Relaxed structures from a DFT study of Ta on S's site in free-standing monolayer 2H-MoS2

They can include metastable forms and reference structures, such as a clean host or a free molecule. Learned potentials proposed many of the starting structures, and made any amorphous part.

A slab (Mo36S71Ta, charge -2, net moment 1 μB), relaxed in r2SCAN+rVV10:
108
Lattice="19.0338 0 0 -9.5169 16.4837 0 0 0 19" pbc="T T F"
S 0.022 1.83 7.732
S 7.814 15.515 7.726
S 3.19 1.832 7.825
S 6.424 1.818 7.819
S 15.847 1.828 7.827
S -1.585 4.583 7.846
S 1.567 4.621 7.81
S 4.769 4.583 7.832
S 9.499 12.803 7.841
S -7.81 15.536 7.772
S 9.542 1.829 7.897
S 12.691 1.833 7.894
S 7.945 4.582 7.888
S 11.112 4.578 7.908
S 14.278 4.577 7.897
S -3.174 7.322 7.906
S 3.171 7.33 7.878
S 6.344 7.33 7.885
S 9.522 7.328 7.905
S 12.695 7.326 7.914
S -0.011 7.354 7.877
S -4.754 10.074 7.916
S -1.595 10.089 7.912
S 1.58 10.079 7.9
S 4.749 10.071 7.896
S 7.919 10.064 7.891
S 11.107 10.072 7.902
S -6.325 12.814 7.884
S -3.181 12.84 7.918
S -0.003 12.817 7.91
S 3.157 12.812 7.896
S 6.325 12.801 7.876
S -4.752 15.592 7.9
S -1.567 15.556 7.892
S 1.58 15.559 7.898
S 4.713 15.552 7.862
Mo 9.502 16.4 9.158
Mo -1.538 2.686 9.345
Mo 1.572 2.744 9.34
Mo 4.821 2.686 9.292
Mo 6.38 0.035 9.422
Mo 15.842 0.004 9.368
Mo 3.141 0.097 9.445
Mo 7.943 2.742 9.433
Mo 14.298 2.735 9.432
Mo -3.155 5.47 9.439
Mo -0.011 5.496 9.398
Mo 3.156 5.475 9.403
Mo 6.335 5.491 9.417
Mo 1.586 8.241 9.441
Mo 4.754 8.236 9.443
Mo 6.338 10.988 9.447
Mo 9.502 10.993 9.435
Mo 4.751 13.734 9.433
Mo 11.079 13.719 9.383
Mo 7.924 13.754 9.392
Mo 3.168 16.48 9.443
Mo 11.115 2.744 9.46
Mo 9.52 5.496 9.455
Mo 12.697 5.49 9.463
Mo -4.753 8.238 9.469
Mo -1.589 8.247 9.453
Mo 7.923 8.239 9.452
Mo 11.104 8.245 9.463
Mo -6.346 10.999 9.458
Mo -3.177 11.003 9.471
Mo 0 10.99 9.466
Mo 3.167 10.986 9.456
Mo -1.581 13.741 9.465
Mo 1.586 13.734 9.461
Mo -4.776 13.766 9.458
Mo 0.008 16.479 9.455
S 4.726 4.477 10.916
S 1.546 4.551 10.928
S -8.017 15.623 10.91
S 7.974 15.686 10.899
S 6.302 1.841 10.98
S 9.516 1.83 11.009
S 12.719 1.825 11.003
S 15.967 1.81 10.957
S -1.525 4.475 10.952
S 7.911 4.576 10.986
S 11.106 4.575 11.015
S 14.303 4.555 11.001
S -3.156 7.299 11.009
S 0.001 7.308 10.983
S 3.166 7.289 10.982
S 6.328 7.303 10.998
S 9.51 7.327 11.012
S 12.692 7.323 11.02
S -4.763 10.081 11.02
S -1.59 10.074 11.018
S 1.588 10.061 11.012
S 4.757 10.065 11.005
S 7.924 10.077 11.001
S 11.09 10.089 11.005
S -3.189 12.849 11.017
S 0.003 12.821 11.023
S 3.18 12.821 11.008
S 6.359 12.845 10.98
S 9.496 12.841 10.964
S -6.38 12.859 10.99
S -4.773 15.644 10.983
S -1.591 15.584 11.005
S 1.592 15.569 11.012
S 4.778 15.576 10.969
Ta 0.192 1.321 11.252
S 2.584 1.743 11.274

A slab (Mo36S71Ta, charge -2, net moment 3 μB), relaxed in r2SCAN+rVV10:
108
Lattice="19.0338 0 0 -9.5169 16.4837 0 0 0 19" pbc="T T F"
S 0.032 1.814 7.76
S 3.269 1.782 7.795
S 1.559 4.693 7.78
S -7.869 15.514 7.822
S 7.839 15.538 7.798
S 6.39 1.82 7.906
S 9.534 1.829 7.949
S 12.7 1.837 7.939
S 15.87 1.832 7.883
S -1.587 4.581 7.877
S 4.763 4.587 7.89
S 7.942 4.577 7.935
S 14.281 4.577 7.937
S -3.173 7.321 7.94
S 6.346 7.332 7.927
S 9.524 7.322 7.945
S -0.014 7.373 7.903
S 3.173 7.357 7.907
S -4.749 10.062 7.95
S -1.59 10.087 7.945
S 1.579 10.091 7.933
S 4.751 10.078 7.931
S 7.927 10.067 7.927
S 11.111 10.063 7.937
S -6.313 12.787 7.906
S -3.163 12.817 7.947
S -0.002 12.823 7.948
S 3.156 12.819 7.933
S 6.323 12.806 7.907
S 9.514 12.806 7.888
S -4.731 15.548 7.92
S -1.578 15.561 7.946
S 1.576 15.566 7.944
S 4.719 15.559 7.904
S 11.113 4.576 7.952
S 12.697 7.32 7.952
Mo 1.662 2.798 9.228
Mo 9.508 16.424 9.274
Mo 3.151 0.006 9.428
Mo 15.85 0.001 9.42
Mo -1.492 2.709 9.385
Mo 4.783 2.725 9.41
Mo -0.016 5.51 9.415
Mo 3.138 5.506 9.426
Mo -7.905 13.723 9.402
Mo 7.914 13.753 9.43
Mo 6.347 0.005 9.483
Mo 12.688 0 9.485
Mo 7.936 2.744 9.49
Mo 11.119 2.745 9.504
Mo 14.311 2.741 9.475
Mo -3.15 5.475 9.474
Mo 6.336 5.494 9.467
Mo 9.52 5.493 9.5
Mo 12.701 5.488 9.503
Mo -4.75 8.233 9.506
Mo -1.588 8.247 9.486
Mo 4.752 8.244 9.48
Mo 7.93 8.242 9.489
Mo 11.106 8.239 9.501
Mo 1.584 8.252 9.472
Mo -6.339 10.986 9.491
Mo -3.171 10.99 9.506
Mo 0 10.994 9.501
Mo 3.168 10.992 9.491
Mo 6.341 10.993 9.48
Mo 9.513 10.993 9.469
Mo -4.762 13.731 9.485
Mo -1.582 13.735 9.506
Mo 1.584 13.736 9.5
Mo 4.751 13.734 9.471
Mo 0.001 16.481 9.504
S 1.519 4.504 10.933
S 7.953 15.636 10.937
S 3.02 1.839 11.013
S 6.32 1.839 11.029
S 12.728 1.829 11.044
S 15.988 1.818 10.985
S -1.513 4.488 10.989
S 4.722 4.559 10.976
S 7.913 4.58 11.038
S 14.314 4.559 11.041
S -3.151 7.298 11.045
S 0.004 7.31 11.013
S 3.157 7.305 11.019
S 6.333 7.317 11.033
S 1.588 10.067 11.046
S 4.76 10.073 11.039
S 7.931 10.086 11.035
S 11.094 10.086 11.039
S -6.369 12.845 11.029
S 3.181 12.824 11.045
S 6.357 12.842 11.018
S 9.522 12.863 10.983
S -4.791 15.584 11.011
S 4.777 15.574 11.013
S 9.521 1.833 11.054
S 11.111 4.576 11.058
S 9.513 7.327 11.052
S 12.695 7.32 11.059
S -4.759 10.071 11.058
S -1.584 10.069 11.055
S -3.182 12.827 11.055
S 0.004 12.821 11.062
S -1.596 15.574 11.054
S 1.593 15.57 11.054
S -8.04 15.798 11.081
Ta 0.552 1.612 11.24

A slab (Mo36S71Ta, charge +1), relaxed in HSE06:
108
Lattice="18.902 0 0 -9.451 16.3696 0 0 0 19" pbc="T T F"
S 0 1.818 7.777
S 15.657 1.775 7.878
S -1.562 4.649 7.875
S -7.781 15.42 7.876
S 7.791 15.4 7.878
S 3.157 1.824 7.968
S 6.297 1.831 8.038
S 12.583 1.832 8.024
S 1.583 4.55 7.967
S 4.727 4.547 8.034
S 11.013 4.549 8.043
S 14.158 4.552 7.996
S -3.159 7.293 8.006
S 0.015 7.317 7.995
S 3.159 7.266 8.037
S 12.593 7.278 8.033
S -4.725 10.004 8.031
S -1.57 10.018 8.027
S 1.587 10.013 8.037
S 7.871 9.991 8.043
S 11.024 9.995 8.034
S -6.289 12.716 8.007
S -3.136 12.73 8.027
S 0.008 12.737 8.04
S 3.151 12.725 8.038
S 6.303 12.709 8.024
S 9.446 12.713 7.997
S 4.691 15.44 8.002
S -4.682 15.452 7.996
S -1.562 15.465 8.038
S 1.569 15.464 8.039
S 9.444 1.826 8.051
S 7.87 4.548 8.054
S 6.299 7.269 8.054
S 9.444 7.271 8.051
S 4.729 9.993 8.05
Mo 17.297 2.727 9.293
Mo 9.435 16.344 9.293
Mo 3.158 0.009 9.493
Mo 15.759 0.004 9.48
Mo 1.483 2.675 9.468
Mo 14.201 2.733 9.532
Mo -3.139 5.443 9.515
Mo 0.012 5.459 9.492
Mo -7.882 13.657 9.516
Mo 7.892 13.66 9.532
Mo 6.302 0.003 9.574
Mo 9.454 0.005 9.594
Mo 12.608 0.008 9.571
Mo 4.693 2.727 9.567
Mo 7.865 2.731 9.599
Mo 11.028 2.733 9.592
Mo 3.134 5.429 9.567
Mo 6.291 5.451 9.601
Mo 9.448 5.456 9.601
Mo 12.604 5.455 9.575
Mo -4.723 8.182 9.575
Mo -1.572 8.185 9.557
Mo 1.579 8.184 9.573
Mo 4.722 8.174 9.599
Mo 7.874 8.182 9.601
Mo 11.025 8.184 9.59
Mo -6.302 10.916 9.575
Mo -3.148 10.914 9.578
Mo 0.005 10.915 9.584
Mo 3.157 10.913 9.593
Mo 6.306 10.911 9.592
Mo 9.451 10.916 9.576
Mo -4.724 13.643 9.558
Mo -1.571 13.645 9.585
Mo 1.583 13.646 9.589
Mo 4.736 13.642 9.571
S -1.509 4.442 10.991
S -7.934 15.57 10.992
S 3.04 1.794 11.066
S 6.265 1.817 11.128
S 9.45 1.823 11.144
S 12.64 1.831 11.111
S 15.889 1.806 11.068
S 1.499 4.464 11.066
S 4.694 4.529 11.13
S 14.21 4.543 11.088
S 11.038 4.55 11.14
S -3.135 7.242 11.096
S -0.003 7.247 11.086
S 3.131 7.246 11.127
S 9.454 7.277 11.148
S 12.61 7.272 11.128
S -4.725 10.003 11.124
S -1.575 9.993 11.122
S 1.576 9.997 11.133
S 4.728 10.001 11.143
S 7.884 10.011 11.14
S 11.028 10.013 11.129
S -3.159 12.737 11.122
S 0.004 12.734 11.134
S 3.166 12.74 11.133
S -6.322 12.762 11.096
S 6.331 12.758 11.111
S 9.464 12.762 11.088
S -4.751 15.471 11.087
S -1.581 15.464 11.134
S 1.591 15.469 11.134
S 4.763 15.482 11.085
S 7.934 15.585 11.068
Ta -0.452 1.559 11.223
S 7.868 4.545 11.151
S 6.295 7.269 11.15

A slab (Mo36S71Ta, net moment 1 μB), relaxed in HSE06:
108
Lattice="18.902 0 0 -9.451 16.3696 0 0 0 19" pbc="T T F"
S -0.014 1.819 7.768
S -7.769 15.412 7.814
S 7.77 15.401 7.834
S 3.16 1.822 7.923
S 12.547 1.804 7.947
S 15.685 1.797 7.887
S -1.558 4.621 7.857
S 1.577 4.551 7.927
S 14.158 4.57 7.917
S -3.153 7.294 7.95
S 0.014 7.317 7.948
S -6.285 12.714 7.949
S 9.451 12.709 7.934
S -4.679 15.452 7.948
S 6.291 1.829 7.997
S 9.43 1.819 8.001
S 4.721 4.542 7.994
S 7.862 4.542 8.005
S 11.008 4.545 7.984
S 3.155 7.264 7.993
S 6.292 7.265 8.005
S 9.439 7.267 7.992
S 12.593 7.282 7.967
S -4.72 10.006 7.97
S -1.566 10.022 7.976
S 1.587 10.018 7.994
S 4.721 9.993 8.004
S 7.865 9.988 7.986
S 11.026 9.992 7.97
S -3.132 12.733 7.976
S 0.01 12.741 7.999
S 3.153 12.737 8.004
S 6.287 12.71 7.975
S -1.562 15.465 7.995
S 1.571 15.46 8.003
S 4.708 15.461 7.987
Mo 9.44 16.306 9.23
Mo 17.321 2.733 9.33
Mo 3.161 0.006 9.444
Mo 1.494 2.67 9.42
Mo 14.146 2.736 9.42
Mo 6.301 0.001 9.53
Mo 12.603 0.009 9.537
Mo 15.788 0.02 9.477
Mo 4.689 2.724 9.529
Mo 11.017 2.727 9.532
Mo 3.13 5.428 9.524
Mo -3.137 5.452 9.467
Mo 0.007 5.467 9.454
Mo 9.444 5.454 9.543
Mo 12.604 5.46 9.504
Mo -4.725 8.185 9.512
Mo -1.574 8.192 9.505
Mo 1.576 8.188 9.527
Mo 7.872 8.18 9.544
Mo 11.025 8.182 9.526
Mo -6.301 10.914 9.513
Mo -3.149 10.916 9.523
Mo 0.003 10.918 9.539
Mo 6.303 10.909 9.54
Mo 9.453 10.91 9.512
Mo -4.724 13.641 9.505
Mo -1.573 13.645 9.54
Mo 7.892 13.641 9.472
Mo -7.877 13.651 9.457
Mo 4.74 13.65 9.538
Mo 9.45 0.003 9.552
Mo 7.86 2.727 9.554
Mo 6.288 5.448 9.554
Mo 4.719 8.174 9.552
Mo 3.156 10.917 9.551
Mo 1.58 13.647 9.553
S -7.931 15.565 10.945
S 3.031 1.785 11.031
S -1.53 4.497 10.961
S 1.493 4.461 11.02
S 14.208 4.52 11.016
S -3.142 7.251 11.041
S -0.008 7.258 11.041
S 9.469 12.748 11.026
S -6.321 12.754 11.039
S -4.753 15.465 11.038
S 7.95 15.52 11.013
S 6.264 1.814 11.086
S 9.451 1.824 11.097
S 12.645 1.841 11.058
S 4.692 4.53 11.087
S 7.87 4.545 11.1
S 11.042 4.55 11.072
S 3.127 7.247 11.082
S 6.296 7.27 11.099
S 9.457 7.276 11.086
S 12.611 7.268 11.064
S -4.728 10.002 11.064
S -1.58 9.996 11.071
S 1.574 10 11.088
S 4.729 10 11.095
S 7.888 10.009 11.081
S 11.029 10.008 11.065
S -3.163 12.734 11.072
S -0.002 12.733 11.093
S 3.167 12.743 11.096
S 6.335 12.751 11.064
S -1.584 15.462 11.091
S 1.585 15.471 11.097
S 4.766 15.499 11.055
Ta -0.32 1.42 11.232
S 16.146 1.772 11.179

A slab (Mo36S71Ta, net moment 1 μB), relaxed in HSE06:
108
Lattice="18.902 0 0 -9.451 16.3696 0 0 0 19" pbc="T T F"
S -0.024 1.805 7.808
S -1.56 4.667 7.835
S -7.764 15.413 7.835
S 15.659 1.779 7.874
S 7.795 15.4 7.873
S 3.143 1.823 7.955
S 6.291 1.83 8.014
S 9.44 1.824 8.026
S 12.577 1.825 8.003
S 1.575 4.539 7.955
S 4.717 4.542 8.015
S 7.861 4.544 8.029
S 11.007 4.544 8.012
S 14.156 4.549 7.965
S -3.156 7.308 7.962
S 0.018 7.323 7.961
S 3.155 7.261 8.014
S 6.291 7.263 8.029
S 9.436 7.267 8.018
S 12.591 7.276 7.992
S -4.719 10.007 7.985
S -1.562 10.024 7.987
S 1.591 10.016 8.009
S 4.725 9.991 8.026
S 7.864 9.988 8.012
S 11.022 9.993 7.992
S -6.275 12.71 7.961
S -3.125 12.733 7.987
S 0.017 12.741 8.01
S 3.155 12.73 8.019
S 6.294 12.707 8.002
S 9.442 12.713 7.964
S 4.703 15.447 7.996
S -4.675 15.452 7.96
S -1.557 15.467 8.009
S 1.576 15.465 8.019
Mo 17.265 2.784 9.29
Mo 9.468 16.287 9.289
Mo 6.305 -0.001 9.545
Mo 15.765 0.008 9.485
Mo 1.478 2.672 9.46
Mo 4.687 2.721 9.546
Mo 14.186 2.729 9.511
Mo 3.125 5.427 9.546
Mo -3.137 5.47 9.475
Mo 0.001 5.475 9.468
Mo 12.6 5.457 9.537
Mo -4.723 8.188 9.53
Mo -1.572 8.196 9.518
Mo 1.577 8.188 9.545
Mo 11.023 8.183 9.549
Mo -6.296 10.913 9.529
Mo -3.144 10.917 9.536
Mo 9.451 10.911 9.536
Mo -7.857 13.646 9.475
Mo -4.714 13.638 9.518
Mo 7.882 13.648 9.51
Mo -6.284 16.361 9.468
Mo 9.455 0.004 9.569
Mo 12.608 0.008 9.557
Mo 7.86 2.728 9.574
Mo 11.023 2.732 9.567
Mo 6.284 5.447 9.577
Mo 9.443 5.454 9.57
Mo 4.717 8.171 9.574
Mo 7.87 8.179 9.57
Mo 0.008 10.919 9.552
Mo 3.156 10.914 9.569
Mo 6.303 10.908 9.566
Mo -1.566 13.645 9.552
Mo 1.585 13.647 9.567
Mo 4.736 13.643 9.557
S 3.032 1.78 11.045
S 15.878 1.833 11.049
S -1.533 4.497 10.974
S 1.483 4.464 11.045
S 14.209 4.557 11.048
S 9.476 12.754 11.047
S -7.898 15.521 10.974
S 7.952 15.562 11.049
S 6.262 1.811 11.103
S 9.446 1.822 11.118
S 12.63 1.834 11.094
S 4.686 4.524 11.108
S 7.865 4.543 11.123
S 11.037 4.554 11.107
S 3.124 7.246 11.103
S -3.138 7.261 11.058
S -0.009 7.262 11.059
S 6.292 7.267 11.123
S 9.455 7.278 11.111
S 12.611 7.276 11.085
S -4.722 10.005 11.079
S -1.576 9.999 11.085
S 1.573 9.999 11.105
S 4.726 9.998 11.118
S 7.888 10.009 11.107
S 11.032 10.012 11.085
S -6.307 12.75 11.057
S -3.154 12.733 11.084
S 0.003 12.733 11.106
S 3.164 12.739 11.113
S 6.328 12.749 11.093
S -4.742 15.459 11.059
S -1.58 15.46 11.105
S 1.588 15.468 11.114
S 4.763 15.481 11.077
Ta -0.509 1.524 11.192

A slab (Mo36S71Ta, charge -1), relaxed in HSE06:
108
Lattice="18.902 0 0 -9.451 16.3696 0 0 0 19" pbc="T T F"
S -1.565 4.726 7.842
S -7.714 15.381 7.84
S -0.08 1.772 7.971
S 3.126 1.812 8.004
S 15.665 1.783 7.959
S 1.556 4.53 8.005
S 11.002 4.543 8.048
S 14.157 4.557 8.006
S -3.153 7.346 7.979
S 0.024 7.336 7.996
S 9.43 7.264 8.049
S 12.589 7.28 8.017
S -4.706 10.016 8.002
S -1.546 10.041 8.011
S 1.599 10.023 8.045
S 7.859 9.987 8.048
S 11.023 9.993 8.017
S -6.241 12.696 7.979
S -3.104 12.739 8.011
S 9.45 12.713 8.006
S 0.032 12.751 8.045
S 4.703 15.449 8.047
S 7.798 15.404 7.958
S -4.661 15.452 7.997
S -1.547 15.473 8.045
S 6.285 1.829 8.053
S 9.439 1.827 8.067
S 12.582 1.829 8.054
S 4.701 4.534 8.062
S 7.851 4.542 8.067
S 3.15 7.258 8.053
S 6.283 7.258 8.067
S 4.725 9.991 8.067
S 3.164 12.736 8.065
S 6.297 12.711 8.053
S 1.585 15.472 8.066
Mo 17.202 2.92 9.373
Mo 9.555 16.161 9.37
Mo 1.482 2.674 9.519
Mo -3.138 5.528 9.502
Mo -0.021 5.498 9.51
Mo -4.721 8.207 9.549
Mo -1.569 8.221 9.545
Mo -6.28 10.907 9.549
Mo -7.806 13.619 9.502
Mo -4.691 13.629 9.545
Mo -6.275 16.332 9.51
Mo 9.458 0.007 9.611
Mo 12.61 0.009 9.61
Mo 4.68 2.709 9.589
Mo 7.855 2.727 9.614
Mo 11.018 2.737 9.608
Mo 14.18 2.741 9.567
Mo 3.11 5.428 9.589
Mo 6.275 5.443 9.616
Mo 9.437 5.454 9.604
Mo 12.596 5.466 9.567
Mo 1.579 8.199 9.582
Mo 4.713 8.169 9.613
Mo 7.866 8.176 9.604
Mo 11.023 8.184 9.573
Mo -3.131 10.925 9.559
Mo 0.017 10.929 9.585
Mo 3.159 10.917 9.61
Mo 6.303 10.903 9.607
Mo 9.455 10.906 9.566
Mo -1.553 13.649 9.585
Mo 4.736 13.646 9.609
Mo 7.885 13.64 9.566
Mo 1.591 13.651 9.61
Mo -3.136 16.367 9.583
Mo 6.282 16.361 9.564
S -1.578 4.602 11.046
S -7.83 15.432 11.046
Ta -0.574 1.485 11.105
S 3.028 1.762 11.092
S 6.26 1.807 11.143
S 12.621 1.843 11.143
S 15.85 1.839 11.096
S 1.464 4.47 11.091
S 4.674 4.518 11.146
S 11.035 4.563 11.14
S 14.208 4.591 11.079
S 3.118 7.247 11.143
S -3.143 7.304 11.087
S -0.012 7.285 11.094
S 9.456 7.28 11.14
S 12.613 7.287 11.108
S -4.712 10.012 11.102
S -1.57 10.014 11.115
S 1.574 10.006 11.143
S 7.893 10.005 11.14
S 11.041 10.01 11.107
S -6.272 12.725 11.087
S -3.138 12.732 11.115
S 0.009 12.737 11.144
S 6.33 12.737 11.143
S 9.504 12.741 11.078
S -4.724 15.446 11.094
S -1.574 15.459 11.143
S 4.741 15.47 11.149
S 7.94 15.536 11.095
S 9.443 1.826 11.159
S 7.859 4.544 11.16
S 6.289 7.264 11.159
S 4.727 9.994 11.158
S 3.164 12.737 11.159
S 1.586 15.471 11.159

A slab (Mo36S71Ta, charge -1, net moment 2 μB), relaxed in HSE06:
108
Lattice="18.902 0 0 -9.451 16.3696 0 0 0 19" pbc="T T F"
S -0.016 1.82 7.744
S 15.634 1.743 7.783
S -1.534 4.662 7.819
S 7.832 15.396 7.849
S 3.149 1.817 7.905
S 12.544 1.8 7.929
S 14.2 4.546 7.948
S 1.603 4.589 7.885
S 0.015 7.334 7.945
S -7.824 15.435 7.867
S 4.665 15.411 7.917
S 6.29 1.822 7.977
S 9.43 1.815 7.985
S 7.882 4.545 7.993
S 11.03 4.544 7.982
S 4.743 4.55 7.964
S -3.145 7.298 7.967
S 3.168 7.291 7.973
S 6.312 7.276 7.998
S 9.46 7.272 8.003
S 12.613 7.276 7.991
S -4.723 10.001 8.001
S -1.576 10.018 7.99
S 1.579 10.018 7.988
S 4.734 10.002 7.997
S 7.883 9.996 8.001
S 11.033 9.996 8
S -6.297 12.719 7.977
S -3.151 12.726 7.989
S -0.011 12.729 7.989
S 3.138 12.715 7.98
S 6.308 12.71 7.976
S 9.452 12.714 7.965
S -4.706 15.449 7.952
S 1.542 15.443 7.97
S -1.583 15.455 7.983
Mo 17.255 2.737 9.2
Mo 18.869 0.014 9.309
Mo 1.496 2.734 9.374
Mo 14.153 2.663 9.436
Mo 0.05 5.471 9.44
Mo 6.292 16.336 9.401
Mo 3.142 0.007 9.455
Mo 6.288 0.001 9.521
Mo 4.691 2.729 9.499
Mo 7.861 2.725 9.535
Mo 11.022 2.715 9.52
Mo 3.156 5.45 9.49
Mo 9.461 5.448 9.541
Mo 12.625 5.442 9.512
Mo -3.082 5.464 9.476
Mo 6.304 5.451 9.535
Mo -4.709 8.176 9.541
Mo -1.568 8.191 9.521
Mo 1.584 8.192 9.52
Mo 4.732 8.183 9.54
Mo 11.039 8.178 9.547
Mo -6.3 10.916 9.543
Mo -3.15 10.915 9.544
Mo -0.001 10.917 9.54
Mo 3.153 10.912 9.54
Mo 6.308 10.913 9.543
Mo 9.457 10.914 9.54
Mo -4.731 13.646 9.521
Mo -1.583 13.642 9.538
Mo 1.566 13.636 9.53
Mo 4.722 13.633 9.507
Mo -7.885 13.66 9.489
Mo 7.888 13.653 9.496
Mo -0.013 16.364 9.53
Mo 3.13 16.358 9.492
Mo 7.884 8.181 9.551
S 3.014 1.824 10.99
S 12.621 1.798 11.047
S 15.914 1.771 10.971
S -1.426 4.378 10.972
S 1.54 4.474 10.994
S 14.237 4.492 10.995
S 0.012 7.252 11.041
S -4.762 15.481 11.046
S 4.742 15.474 11.009
S -7.944 15.566 10.965
S 7.919 15.601 10.991
S 6.256 1.821 11.065
S 9.445 1.815 11.076
S 4.702 4.532 11.058
S 7.875 4.539 11.086
S 11.056 4.532 11.07
S -3.116 7.241 11.072
S 12.625 7.246 11.081
S 3.144 7.251 11.065
S 6.301 7.266 11.09
S 9.464 7.265 11.094
S -4.722 9.999 11.09
S -1.572 9.998 11.085
S 1.577 9.998 11.082
S 4.729 10.003 11.089
S 7.884 10.008 11.093
S 11.032 10.005 11.091
S -3.164 12.741 11.083
S -0.004 12.735 11.086
S 3.156 12.74 11.075
S -6.322 12.764 11.065
S 6.316 12.762 11.062
S 9.457 12.764 11.057
S -1.592 15.466 11.079
S 1.576 15.461 11.067
Ta -0.503 1.822 11.256

A slab (Mo36S71Ta, charge -2, net moment 1 μB), relaxed in HSE06:
108
Lattice="18.902 0 0 -9.451 16.3696 0 0 0 19" pbc="T T F"
S -0.03 1.796 7.757
S 15.669 1.77 7.78
S 1.578 4.544 7.847
S -1.545 4.65 7.76
S 14.177 4.562 7.837
S 9.474 12.708 7.828
S -7.782 15.429 7.771
S 7.813 15.409 7.793
S 3.147 1.815 7.851
S 6.292 1.818 7.902
S 9.432 1.809 7.906
S 12.547 1.789 7.856
S 4.72 4.539 7.899
S 7.866 4.537 7.906
S 11.016 4.539 7.886
S -3.143 7.303 7.862
S 0.019 7.315 7.867
S 3.151 7.264 7.9
S 6.292 7.263 7.905
S 9.447 7.266 7.892
S 12.605 7.281 7.873
S -4.71 10.007 7.883
S -1.562 10.02 7.892
S 1.583 10.015 7.905
S 4.712 9.986 7.904
S 7.869 9.99 7.884
S 11.04 9.992 7.872
S -6.271 12.717 7.862
S -3.127 12.729 7.892
S 0.008 12.733 7.912
S 3.144 12.73 7.913
S 6.254 12.694 7.852
S 1.572 15.448 7.913
S -4.684 15.451 7.869
S -1.561 15.455 7.906
S 4.717 15.45 7.903
Mo 17.259 2.777 9.221
Mo 9.461 16.294 9.249
Mo 14.137 2.713 9.337
Mo 7.863 13.601 9.325
Mo 3.168 -0.001 9.38
Mo 15.787 0.013 9.412
Mo 1.499 2.688 9.352
Mo 4.696 2.719 9.433
Mo 11.019 2.719 9.435
Mo 3.133 5.433 9.431
Mo -3.119 5.47 9.381
Mo 0.019 5.47 9.376
Mo 9.45 5.451 9.441
Mo 12.61 5.459 9.406
Mo -4.717 8.186 9.423
Mo -1.569 8.195 9.423
Mo 1.58 8.189 9.44
Mo 7.876 8.178 9.44
Mo 11.032 8.181 9.427
Mo -6.291 10.911 9.422
Mo -3.141 10.914 9.439
Mo 6.294 10.903 9.431
Mo 9.463 10.909 9.405
Mo -7.851 13.648 9.381
Mo -4.711 13.635 9.423
Mo 4.728 13.639 9.446
Mo -3.144 16.364 9.441
Mo 3.15 16.365 9.446
Mo 7.863 2.722 9.455
Mo 6.292 5.447 9.452
Mo 4.719 8.172 9.453
Mo 0.005 10.915 9.455
Mo 3.152 10.911 9.458
Mo -1.569 13.638 9.455
Mo 1.575 13.637 9.465
Mo 0.001 16.364 9.459
S 3.041 1.8 10.943
S -1.52 4.497 10.885
S 1.51 4.462 10.945
S 14.207 4.522 10.913
S 9.449 12.76 10.916
S -7.887 15.51 10.889
S 6.269 1.812 10.991
S 9.45 1.82 10.998
S 12.629 1.829 10.969
S 15.972 1.829 11.025
S 4.697 4.527 10.987
S 7.874 4.544 10.997
S 11.046 4.547 10.97
S 3.135 7.247 10.99
S -3.137 7.258 10.959
S 0 7.261 10.959
S 6.302 7.269 10.996
S 9.459 7.275 10.982
S 12.613 7.265 10.966
S -4.725 9.999 10.976
S -1.575 9.996 10.989
S 1.578 9.997 11.001
S 4.733 9.998 10.997
S 7.89 10.013 10.968
S 11.029 10.009 10.966
S -6.307 12.742 10.958
S -3.155 12.729 10.989
S 0 12.727 11.009
S 3.163 12.733 11.005
S 6.337 12.748 10.961
S -4.737 15.459 10.96
S -1.578 15.458 11.002
S 1.585 15.462 11.006
S 4.762 15.476 10.97
S 8.006 15.692 11.074
Ta -0.503 1.57 11.243
